[DFT (r2SCAN)] LaAgAl intermetallic [Imm2]: 3p-projected electron count per Al site in the occupied bands = 2.3, occupied Al 3p band center relative to the Fermi level = -1.86 eV
[DFT (r2SCAN)] calcium cobalt copper germanide (CaCoCuGe2) [I-4m2]: 4p-projected electron count per Ge site in the occupied bands = 3.5, occupied Ge 4p band center relative to the Fermi level = -3.21 eV
[r2SCAN+rVV10] Ba2BiCl [R-3m]: 5p-projected electron count per Ba site in the occupied bands = 6.0, centroid of the occupied Ba 5p PDOS (E_VBM = 0) = -13.53 eV, 6s-projected electron count per Bi site in the occupied bands = 1.8, centroid of the occupied Bi 6s PDOS (E_VBM = 0) = -9.08 eV, 6p-projected electron count per Bi site in the occupied bands = 5.0, centroid of the occupied Bi 6p PDOS (E_VBM = 0) = -0.57 eV
[DFT (r2SCAN)] Nb2FeNiSn2 intermetallic [I-42d]: 5s-projected electron count per Sn site in the occupied bands = 1.3, centroid of the occupied Sn 5s PDOS (E_VBM = 0) = -7.94 eV, 5p-projected electron count per Sn site in the occupied bands = 3.0, centroid of the occupied Sn 5p PDOS (E_VBM = 0) = -2.84 eV
[DFT (r2SCAN)] cesium rubidium potassium fluoride (Cs3Rb4KF8) [R-3m]: 2p-projected electron count per F site in the occupied bands = 5.8, centroid of the occupied F 2p PDOS (E_VBM = 0) = -0.47 eV
[DFT (r2SCAN)] CeNiSn [P63/mmc]: 5s-projected electron count per Sn site in the occupied bands = 1.3, occupied Sn 5s band center relative to the Fermi level = -7.47 eV, 5p-projected electron count per Sn site in the occupied bands = 2.9, occupied Sn 5p band center relative to the Fermi level = -2.12 eV
[DFT (r2SCAN)] Au2GeSb [Pmmn]: 5d-projected electron count per Au site in the occupied bands = 9.6, occupied Au 5d band center relative to the Fermi level = -5.15 eV, 4s-projected electron count per Ge site in the occupied bands = 1.8, occupied Ge 4s band center relative to the Fermi level = -8.25 eV, 4p-projected electron count per Ge site in the occupied bands = 2.7, occupied Ge 4p band center relative to the Fermi level = -3.62 eV
[DFT (r2SCAN)] BaMgAu2In intermetallic [I-4m2]: 5p-projected electron count per In site in the occupied bands = 2.8, occupied In 5p band center relative to the Fermi level = -2.77 eV
[DFT (r2SCAN)] nickel rhodium germanide (Ni6RhGe) [C2/m]: 4p-projected electron count per Ge site in the occupied bands = 3.2, occupied Ge 4p band center relative to the Fermi level = -4.96 eV
[r2SCAN+U+rVV10] Fe(AsF3)2(AsF6)2 [P2_1/c]: 2p-projected electron count per F site in the occupied bands = 5.5, centroid of the occupied F 2p PDOS (E_VBM = 0) = -4.89 eV
[DFT (r2SCAN)] HfCuSn intermetallic [P6_3mc]: 5p-projected electron count per Sn site in the occupied bands = 3.2, occupied Sn 5p band center relative to the Fermi level = -3.81 eV
[DFT (r2SCAN)] Ti3InC [Cmcm]: 3d-projected electron count per Ti site in the occupied bands = 2.8, occupied Ti 3d band center relative to the Fermi level = -1.81 eV, 5s-projected electron count per In site in the occupied bands = 1.2, occupied In 5s band center relative to the Fermi level = -6.06 eV, 5p-projected electron count per In site in the occupied bands = 2.6, occupied In 5p band center relative to the Fermi level = -2.31 eV
[r2SCAN+U+rVV10] C10H32CoN6O16S2 [P-1]: 2p-projected electron count per N site in the occupied bands = 3.6, centroid of the occupied N 2p PDOS (E_VBM = 0) = -5.36 eV, 1s-projected electron count per H site in the occupied bands = 0.5, centroid of the occupied H 1s PDOS (E_VBM = 0) = -6.96 eV, 3d-projected electron count per Co site in the occupied bands = 7.2, centroid of the occupied Co 3d PDOS (E_VBM = 0) = -2.00 eV
[r2SCAN+rVV10] Ca(OH)2 [P-3m1]: 2p-projected electron count per O site in the occupied bands = 5.2, centroid of the occupied O 2p PDOS (E_VBM = 0) = -1.74 eV, 1s-projected electron count per H site in the occupied bands = 0.3, centroid of the occupied H 1s PDOS (E_VBM = 0) = -4.60 eV
[DFT (r2SCAN)] Ca3Zn9Ga2 intermetallic [Immm]: 3d-projected electron count per Zn site in the occupied bands = 10, occupied Zn 3d band center relative to the Fermi level = -7.56 eV, 4s-projected electron count per Ga site in the occupied bands = 1.6, occupied Ga 4s band center relative to the Fermi level = -6.50 eV, 4p-projected electron count per Ga site in the occupied bands = 3.5, occupied Ga 4p band center relative to the Fermi level = -2.98 eV
[DFT (r2SCAN)] BaRu2Ge2 [Fddd]: 4p-projected electron count per Ge site in the occupied bands = 2.8, occupied Ge 4p band center relative to the Fermi level = -2.98 eV
[r2SCAN+U] Cs4Pu3Si4O17 [P1]: 5p-projected electron count per Cs site in the occupied bands = 5.9, centroid of the occupied Cs 5p PDOS (E_VBM = 0) = -6.85 eV, 6d-projected electron count per Pu site in the occupied bands = 1.5, centroid of the occupied Pu 6d PDOS (E_VBM = 0) = -3.53 eV, 5f-projected electron count per Pu site in the occupied bands = 4.6, centroid of the occupied Pu 5f PDOS (E_VBM = 0) = -1.70 eV
[DFT (r2SCAN)] Pd3Pt12Ga intermetallic [P4/mmm]: 4p-projected electron count per Ga site in the occupied bands = 2.2, occupied Ga 4p band center relative to the Fermi level = -5.09 eV
[r2SCAN+rVV10] zinc antimonide (ZnSb) [P2_1/c]: 3d-projected electron count per Zn site in the occupied bands = 10, centroid of the occupied Zn 3d PDOS (E_VBM = 0) = -7.48 eV, 5s-projected electron count per Sb site in the occupied bands = 1.8, centroid of the occupied Sb 5s PDOS (E_VBM = 0) = -9.47 eV, 5p-projected electron count per Sb site in the occupied bands = 4.0, centroid of the occupied Sb 5p PDOS (E_VBM = 0) = -2.84 eV
[DFT (r2SCAN)] lanthanum copper silver germanide (La2Cu3AgGe4) [P-4m2]: 5d-projected electron count per La site in the occupied bands = 2.3, occupied La 5d band center relative to the Fermi level = -2.64 eV, 4f-projected electron count per La site in the occupied bands = 0.2, occupied La 4f band center relative to the Fermi level = -1.80 eV, 3d-projected electron count per Cu site in the occupied bands = 9.7, occupied Cu 3d band center relative to the Fermi level = -3.39 eV
[r2SCAN+rVV10] Rb4Zr6BCl18 [C2/m]: 4p-projected electron count per Rb site in the occupied bands = 6.0, centroid of the occupied Rb 4p PDOS (E_VBM = 0) = -10.87 eV, 4d-projected electron count per Zr site in the occupied bands = 2.7, 2p-projected electron count per B site in the occupied bands = 2.6, centroid of the occupied B 2p PDOS (E_VBM = 0) = -2.08 eV, 3p-projected electron count per Cl site in the occupied bands = 5.5
[r2SCAN+U+rVV10] cesium vanadium bromide (Cs3V2Br9) [P6_3/mmc]: 5p-projected electron count per Cs site in the occupied bands = 6.0, centroid of the occupied Cs 5p PDOS (E_VBM = 0) = -7.03 eV, 3d-projected electron count per V site in the occupied bands = 3.5, centroid of the occupied V 3d PDOS (E_VBM = 0) = -1.79 eV, 4p-projected electron count per Br site in the occupied bands = 5.5, centroid of the occupied Br 4p PDOS (E_VBM = 0) = -1.98 eV
[r2SCAN+rVV10] CsLi2ICl2 [P2_1/m]: 5p-projected electron count per Cs site in the occupied bands = 6.0, centroid of the occupied Cs 5p PDOS (E_VBM = 0) = -6.32 eV, 5p-projected electron count per I site in the occupied bands = 5.7, centroid of the occupied I 5p PDOS (E_VBM = 0) = -0.70 eV, 3p-projected electron count per Cl site in the occupied bands = 5.8, centroid of the occupied Cl 3p PDOS (E_VBM = 0) = -1.23 eV
[DFT (r2SCAN)] CaAlSiN3 [P2_1]: 3p-projected electron count per Al site in the occupied bands = 0.9, centroid of the occupied Al 3p PDOS (E_VBM = 0) = -3.47 eV, 3p-projected electron count per Si site in the occupied bands = 1.1, centroid of the occupied Si 3p PDOS (E_VBM = 0) = -4.32 eV, 2p-projected electron count per N site in the occupied bands = 4.7, centroid of the occupied N 2p PDOS (E_VBM = 0) = -2.60 eV